DFT results

* Tl2CuCl3F [Immm]: r2SCAN+U electrons per atom (filled shells, Cl 3p) 5.5, band centre from the valence band top (filled shells, Cl 3p) -2.03 eV, electrons per atom (filled shells, F 2p) 5.7, band centre from the valence band top (filled shells, F 2p) -3.62 eV
* CaIn7 [Fm-3m, #225]: r2SCAN meta-GGA bulk modulus 42 GPa
* BaSrMgAsP [Cmc21, #36]: r2SCAN+rVV10 hole mass (along a) 0.58 m_e, hole mass (along c) 1.2 m_e, hole mass (along b) 1.3 m_e
* Cs2PdHg2H4 [I4/mmm]: r2SCAN meta-GGA volume 24 Å³ per atom
* LiAgIrF6 [C2/c, #15]: r2SCAN meta-GGA electrons per atom (filled shells, Ag 4d) 9.9, band centre from the valence band top (filled shells, Ag 4d) -1.40 eV, electrons per atom (filled shells, Ir 5d) 6.5, band centre from the valence band top (filled shells, Ir 5d) -3.42 eV, electrons per atom (filled shells, F 2p) 5.6, band centre from the valence band top (filled shells, F 2p) -5.08 eV
* Li6PdH8 [Fm-3m]: r2SCAN meta-GGA net moment 0.0 μB per atom
* MgAu2Zn [Fm-3m, #225], 197Au Mössbauer resonance: r2SCAN meta-GGA quadrupole splitting (Au) 0.00 mm/s
* Mg3RhCu [Cmcm, #63]: r2SCAN meta-GGA states at the Fermi level per eV per atom of its element (Rh 4d) 0.50, states at the Fermi level per eV per atom of its element (Cu 3d) 0.082
* Ba2UTiS6 [C2/m]: r2SCAN+rVV10 band centre from the Fermi level (filled shells, Ti 3d) -3.32 eV, electrons per atom (filled shells, S 3p) 4.8, band centre from the Fermi level (filled shells, S 3p) -3.23 eV
* Ni2As2O7 [P1, #1]: r2SCAN+U shear modulus 57.2 GPa, Young's modulus 148 GPa, Poisson ratio 0.30, density 4.99 g/cm³, hydrostatic bulk modulus 119 GPa, universal anisotropy index 0.28
* ScNiAu2 [I-4m2]: r2SCAN meta-GGA colour CIELAB (L*) 79, colour CIELAB (a*) -1, colour CIELAB (b*) 4, colour CIELAB (C*) 4
* CsTiI3 [C2/c, #15]: r2SCAN+U+rVV10 field gradient Vzz (Cs) 1.96 ×10²¹ V/m², field gradient's asymmetry (Cs) 0.11, quadrupole coupling size (Cs) 0.163 MHz, highest NQR line (Cs) 0.035 MHz, field gradient Vzz (Ti) 4.24 ×10²¹ V/m², field gradient's asymmetry (Ti) 0.71
* CaAlGe [P63/mmc]: r2SCAN meta-GGA shear modulus 39.5 GPa, Young's modulus 95.2 GPa, Poisson ratio 0.21, density 3.44 g/cm³, hydrostatic bulk modulus 48.6 GPa, universal anisotropy index 0.67
* HfIrPt [Cmcm, #63]: r2SCAN meta-GGA electrons per atom (filled shells, Hf 5d) 3.0, band centre from the Fermi level (filled shells, Hf 5d) -3.38 eV, electrons per atom (filled shells, Ir 5d) 8.0, band centre from the Fermi level (filled shells, Ir 5d) -2.95 eV, electrons per atom (filled shells, Pt 5d) 8.9, band centre from the Fermi level (filled shells, Pt 5d) -3.83 eV
* C6H8N2O4 [P21/c, #14]: r2SCAN+rVV10 electron density of states mass 8.2 m_e, effective density of conduction states at 300 K 5.9e+20 per cm³, distance to the next conduction band 0.00 eV, hole mass 8.9 m_e, hole density of states mass 14 m_e, effective density of valence states at 300 K 1.3e+21 per cm³
* CaCo2Mn4O12 [C2, #5]: r2SCAN+U+rVV10 hole mass (along a) 3.1 m_e, hole mass (along b) 3.1 m_e